Simulation summary

When MgCo<sub>3</sub>Cr<sub>8</sub>O<sub>16</sub> (space group No. 115) is calculated with DFT (r2SCAN), the largest spin moment on one atom is 2.890 μB.